crystal & symmetry & case & theory & remark & result \\
\hline
scheelite-type HfGeO$_4$ & - & - & AMSET without the carriers' screening of phonons (r2SCAN's bands fitted to HSE06's, with spin-orbit coupling) & - & relative contribution of polar optical phonons to hole scattering in the pure crystal at 900 K 98 %; p-type power factor anisotropy at 900 K (AMSET, best-axis peak over worst-axis value at the same doping) 2.1; p-type PF_max (AMSET, best axis, 900 K) 6.0 μW/(cm K²); p-type conductivity at p = 10¹⁹ cm⁻³ and 900 K (AMSET) 1 S/cm; hole mobility at p = 10¹⁹ cm⁻³ and 900 K (AMSET) 1 cm² V⁻¹ s⁻¹ \\
Ca$_2$Pd$_2$Sn(100) slab & C2/c & - & r²SCAN & - & WF 3.0 eV \\
orthorhombic PdSn & - & - & r2SCAN, intrinsic part, bands filled at 300 K & - & r2SCAN spin Hall conductivity with spin polarization parallel to the spin current 43 ħ/e S/cm; spin Hall conductivity σ$_{SH}$ from the r2SCAN meta-GGA 132 ħ/e S/cm \\
Y$_2$SbSe & Pmmn & - & r²SCAN & - & ratio of the second-largest to the largest principal plasma energy 0.94; fraction of incident solar radiation absorbed by a flat surface 57 %; T$_{vis}$ (daylight, 10 nm thick film) 56 %; −ε′/ε″ (633 nm) 0.00; 633 nm reflectivity 23 %; polarization-dependent reflectance difference (633 nm) 2 points \\
BaY2O4 & Pnma & - & an optimally tuned hybrid (PBE-based) & - & optimally tuned α$_{SR}$ 26.3 %; spread of the Wannier function used for tuning 1.52 Å² \\
Bi$_3$InTe$_4$(0001) slab & R-3m & - & r2SCAN+rVV10 & - & γ$_{surf}$ 0.2 J m⁻² \\
K2CuNbSe4 & Fddd & gap: HSE06, wavelength: 589, thickness: 500 & r2SCAN with independent particles and HSE06's gap, where absorption reaches 1 per μm & by direct transitions alone, 0.26 eV above the indirect gap & threshold energy hν for an absorption coefficient of 1 per micron 2.83 eV \\
LaPtIn & P-62m & - & PBEsol & - & shear modulus μ 33 GPa; Young's modulus E 89 GPa \\